| formula | symmetry | case | theory | remark | γ$_{surf}$ [J m-2] |
|---|---|---|---|---|---|
| Y2MnAsO8 | I-4m2 | (100) surface, 3.5 Å film | PBEsol | - | 0.65 |
| Ge1 Rh1 Te1 | Pbca | (100) surface plane, 9.5 Å thick film | N12 | doubtful: it includes the strain energy of another functional's geometry | 1.01 |